## H interstitial near the amorphous Al2O3/bixbyite In2O3(001) interface, 0.6 Å into the amorphous Al2O3 from interface 2, bonded to 1 O at charge +1, bonded to 2 Al at charge -1
HSE06 results
remark: one site in one model; shallow levels aren't counted
charge state stable throughout the bixbyite In2O3 bandgap: 1 e